Task: estimate the HSE06 hybrid DFT result for cubic La$_2$MgZrO$_6$ [Fm$\bar{3}$m, no. 225].
Answer: calculated lowest direct bandgap 4.24 eV

Task: estimate the r2SCAN meta-GGA result for La2Ru3Zn14 [R-3m].
Answer: E$_{form}$ -0.28 eV per atom

Q: What does r2SCAN meta-GGA give for monoclinic Li$_4$HfGeN$_4$ [P2$_1$/m, no. 11]?
A: The E$_{form}$ is -0.90 eV per atom.

Task: estimate the DFT (PBE) result for tetragonal YOsCl [P4/nmm, no. 129] (spin polarisation off).
Answer: volume per atom 23.7 Å^3/atom

In the lab, CoBe (Pm-3m) shows a density of 6.307 g/cm³ (X-ray density).
Q: What does DFT (PBE) give for CsCl-type CoBe?
A: The volumetric mass density is 6.47 g/cm3, the formation energy with respect to competing phases is -110 meV/atom, the E$_{coh}$ is 4.67 eV per atom and the total density of states (TDOS) at E$_F$ is 0.91 per eV per atom.

Task: estimate the r2SCAN meta-GGA result for tetragonal Fe$_3$Ir$_3$Ga$_2$ [P4/nmm, no. 129].
Answer: volume per atom 13.2 Å^3/atom

Task: estimate the r2SCAN meta-GGA result for orthorhombic K$_2$CuTaS$_4$ [Fddd, no. 70].
Answer: volume per atom 26.6 Å^3/atom

Task: estimate the r2SCAN meta-GGA result for tetragonal Re₂Ti₂SrBa₃O₁₂ [I4̄2d].
Answer: total magnetic moment per atom 0.00 μB per atom

Q: What does r²SCAN+rVV10 give for orthorhombic K$_2$NbVS$_4$ [Pmma, no. 51]?
A: The E$_{form}$ is -1.32 eV per atom.

Task: estimate the HSE06 hybrid DFT result for tetragonal CsAuICl$_2$ [I4/mmm, no. 139].
Answer: calculated lowest direct bandgap 1.91 eV

Task: estimate the r²SCAN+U result for triclinic AlCrF$_5$ [P$\bar{1}$, no. 2].
Answer: volumetric mass density 3.17 g/cm3 and formation energy with respect to competing phases 35 meV/atom

Task: estimate the r2SCAN meta-GGA result for hexagonal La$_2$MgRu$_3$ [P6$_3$/mmc, no. 194].
Answer: E$_{form}$ -0.12 eV per atom

Q: What does r²SCAN+rVV10 give for orthorhombic Tl$_2$TeSe$_4$ [Pmn2$_1$, no. 31]?
A: The calculated energy gap is 0.61 eV.

Task: estimate the r2SCAN meta-GGA result for LiYMn2S4 [P2/m].
Answer: largest site-resolved magnetic moment 4.39 Bohr magnetons, net magnetization 0.00 T and energy gain of the FM state over the most stable alternative spin configuration -15.9 meV per magnetic atom

Task: estimate the PBEsol+U+V result for orthorhombic Ca$_2$CrVO$_6$ [Ima2, no. 46] (element: Cr).
Answer: mean U_LR 6.59 eV, average intersite interaction V with the ligands from linear-response theory 1.42 eV and d-state share of the valence band edge calculated with PBEsol+U+V 21 %

Task: estimate the HSE06 hybrid DFT result for monoclinic FeF$_2$ [C2/m, no. 12].
Answer: HSE06 band gap reduction on ferromagnetic spin alignment 0.18 eV and E$_g$ (HSE06, FM) 3.33 eV

Task: estimate the DFT (PBE) result for tetragonal KAgCl$_4$ [I4/mcm, no. 140].
Answer: E$_{form}$ -0.89 eV per atom

Q: What does r2SCAN meta-GGA give for orthorhombic BaMgPt [Pnma, no. 62]?
A: The total magnetic moment per atom is 0.00 μB per atom.

Q: What does r²SCAN+rVV10 give for Rb3BP2 [C2/c]?
A: The total magnetic moment per atom is 0.00 μB per atom.

Task: estimate the r2SCAN meta-GGA result for Ba2La2Cu2HgSiO10 [Fmm2].
Answer: volumetric mass density 6.83 g/cm3, formation energy with respect to competing phases 146 meV/atom and E$_{coh}$ 5.35 eV per atom

Task: estimate the r²SCAN+rVV10 result for Ta4VC5 [I4/m].
Answer: volumetric mass density 12.88 g/cm3, formation energy with respect to competing phases 22 meV/atom, E$_{coh}$ 8.36 eV per atom and total density of states (TDOS) at E$_F$ 0.34 per eV per atom

Experimentally, CoPd (Fm-3m) has a saturation moment per atom of 1.16 μB (extrapolated to 0 K and infinite field, magnetic induction). Experimentally, CoPd (phase not stated) has an ordered moment of 2 μB (for Co, neutron diffraction).
Task: estimate the DFT (PBE) result for orthorhombic CoPd [Pnma, no. 62].
Answer: largest site-resolved magnetic moment 2.01 Bohr magnetons, net magnetization 0.99 T, unsigned degree of spin polarisation at E$_F$ 74 % and energy gain of the FM state over the most stable alternative spin configuration 158 meV per magnetic atom

Task: estimate the DFT (PBE) result for tetragonal Cr$_2$As [P4/nmm, no. 129].
Answer: calculated energy gap 0.00 eV

Task: estimate the HSE06 hybrid DFT result for monoclinic Pb(AsF$_6$)F$_3$ [C2/c, no. 15].
Answer: calculated energy gap 4.41 eV